Calculations on FeSc2CrN4 (C2) with r2SCAN+rVV10 yield a maximum altermagnetic spin splitting of 0.55 eV, an average altermagnetic spin splitting of 0.093 eV and an E(lowest non-altermagnetic order) − E(lowest altermagnetic order) of 25.6 meV per magnetic atom. With r2SCAN+U+rVV10, we obtain for CsCrCl2F (Cc) a maximum altermagnetic spin splitting of 0.19 eV, an average altermagnetic spin splitting of 0.032 eV and an E(lowest non-altermagnetic order) − E(lowest altermagnetic order) of 6.9 meV per magnetic atom. With r2SCAN+U, we obtain for LiFeO2 (Pnma) a maximum altermagnetic spin splitting of 0.24 eV, an average altermagnetic spin splitting of 0.030 eV and an E(lowest non-altermagnetic order) − E(lowest altermagnetic order) of 15.8 meV per magnetic atom. With r²SCAN, we obtain for KAgIrF7 (C2/c) a maximum altermagnetic spin splitting of 0.35 eV, an average altermagnetic spin splitting of 0.052 eV and an E(lowest non-altermagnetic order) − E(lowest altermagnetic order) of 5.1 meV per magnetic atom. Calculations on BaMnO2 (Ima2) with r²SCAN yield a maximum altermagnetic spin splitting of 0.16 eV, an average altermagnetic spin splitting of 0.024 eV and an E(lowest non-altermagnetic order) − E(lowest altermagnetic order) of 34.7 meV per magnetic atom. Calculations on Li2Ni4TeO8 (I4/mmm) with r2SCAN+U yield a maximum altermagnetic spin splitting of 0.14 eV, an average altermagnetic spin splitting of 0.020 eV and an E(lowest non-altermagnetic order) − E(lowest altermagnetic order) of 23.6 meV per magnetic atom.